Computed values

| crystal | case | theory | remark | mean ICOHP in the starting surface of the aluminum–nickel back bonds that remain intact, surface Al subsequently bonded to 3 added F [eV] | avg. ICOHP (Al–Ni back bonds, intact), after modification, surface Al bound to 3 added F [eV] |
|---|---|---|---|---|---|
| bare NiAl(110) following fluorine adsorption, 17.3 × 10¹⁴ cm⁻² F added | periodic surface cell, 0.92 nm² in area | r2SCAN+rVV10 | a rebuilt layer, which a real surface needn't reach; from a provisional projection | -1.45 | -1.95 |